compound & case & theory & remark & result \\
\hline
SiCl$_{4}$ surface species on the silicon termination of C54-TiSi$_{2}$(111) with N(CH$_{3}$)$_{2}$ preadsorbed at an areal density of 3.7 nm⁻² & in-plane cell area 1.36 nm² & rev-vdW-DF2 & this method missed its lab check on clean surfaces & adsorption energy (negative if bound) -0.35 eV; change in adsorption energy from the clean surface (positive if weaker) 0.03 eV \\
Mo(N(CH3)2)4 adsorbed on Mo(110) precovered with 5.7 CH3 per nm² & in-plane cell area 1.75 nm² & r²SCAN+rVV10//rev-vdW-DF2 & the same calculation in rev-vdW-DF2 missed its lab check on clean surfaces & adsorption energy (negative if bound) -0.80 eV \\
W(CO)6 adsorbed on bare β-Si3N4(0001) & coverage 0.67 per nm², intact & ωB97M-V//r²SCAN+rVV10 & not checked against measurements; the surface is metastable, as it has a lower form & adsorption energy (negative if bound) -5.14 eV \\
O2 adsorbed on TiN(111), with a full layer of F in the places of the next N & coverage 1.08 per nm², intact & vdW-DF2 & not checked against measurements; an idealized termination; a bond of the surface opens & adsorption energy (negative if bound) -2.13 eV \\